Calculated properties

According to r2SCAN ΔSCF on r2SCAN+rVV10 geometries, a surface Ru atom (bonded to H, 6 Al and 4 Ru, and to S of the adsorbate; 0.2 Å above the adsorbate-free surface's top heavy atom) beside reacted MeSH (split into CH3S (on Ru) and H (on Ru)) on clean RuAl(110) (coverage 1.00 per nm²) (remark: its lab check passed, but had no case like this; other products may be lower) has a core-level Ru 3d5/2 binding-energy shift (relative to the substrate's own line) of 0.45 eV, an initial-state part of the Ru 3d5/2 shift (relative to the substrate's own line) of 0.49 eV and a final-state (screening) part of the Ru 3d5/2 shift (relative to the substrate's own line) of -0.04 eV.
According to RPBE ΔSCF on r2SCAN+rVV10 geometries, a Ru atom (bonded to 4 C, and to 4 Mo of the surface) of intact adsorbed RuCp2 on bare Mo(110) (coverage 0.89 per nm²) (remark: not checked against measurements; partly dissociated, with a bond stretched by over 18%; less sure for a transition metal in a compound) has a core-level Ru 3d5/2 binding-energy shift (relative to Ru bonded to 10 C in gaseous RuCp2, after adding the adsorbate-free surface's work function) of -1.71 eV.